DFT results

At the rev-vdW-DF2 level, the band of the Si-O stretch of O bonded to In and Si (one mode per cell) at the reacting site before the step In-O-H* + HfCl4 → In-O-HfCl3* + HCl (earlier: InMe3 binds at O-H and loses Me as CH4, then H2O replaces the grafted group's Me with OH, releasing CH4 (twice)) on SiO2(101) (α-cristobalite, 4.9 single silanols/nm²) (1.6 nm² supercell) shows a mean bond distance of the stretching bonds of 1.606 Å.

According to r2SCAN+rVV10, the band of the C-O stretch of CO bonded to Ru (the higher in wavenumber of 2 such; one mode per cell) at the reacting site after the step Ru(chd)(CO)3 → Ru(chd)(CO)2* + CO (chd = 1,3-cyclohexadiene) on β-Si3N4(0001) surface terminated with 6.0 NH2 and 6.0 NH per nm² (1.5 nm² supercell) (remark: the product may have lower forms) has a mean bond distance of the stretching bonds of 1.160 Å and a k_∥ (Cartesian, interatomic, along the bond) of 93.7 eV/Å².